{"compound": "Al2InPAs2(100) surface", "space_group": "I-4m2, No. 119", "system": "6.1 Å thick", "method": "revTPSS", "CBM depth below vacuum [eV]": 5.01}